crystal & symmetry & system & theory & remark & result \\
\hline
IrAgCuAl5 & P3m1 & - & M06-SX & - & density of states within about 0.2 eV of the Fermi level 0.211 states/eV per atom \\
A15 niobium-tin & - & +0.8% uniaxial strain along [001] & MACE-MPA-0 (machine-learned potential) & - & energy relative to the unstrained cell 0.664 meV/atom; uniaxial stress, positive in tension 1.410 GPa \\
Ge5 S2 Se1 Te2 & R-3m & - & PET-MAD-S 1.6 (machine-learned potential) & - & lowest optical phonon at the zone centre (negative if imaginary) -135.5 cm⁻¹ \\
Fe2 In1 Ti1 & P4/mmm & spins up-down-up-down & DFT-r2SCAN & doubtful & energy relative to the parallel start 161.4 meV per Fe atom \\